Computed values

Within r²SCAN, MgZnScAs2 (P3m1, no. 156) (remark: doubtful: the cell and its end members may not have kept one structure) is found to have an enthalpy of mixing ΔH_mix from the P-3m1 end members Mg2ScAs2 and Zn2ScAs2 of -7.977 meV per atom. Mg5ZnSc3As6 (R3, no. 146) was studied in GGA-PBEsol (remark: doubtful: the cell and its end members may not have kept one structure), where its enthalpy of mixing ΔH_mix from the P-3m1 end members Mg2ScAs2 and Zn2ScAs2 equals 0.211 meV per atom.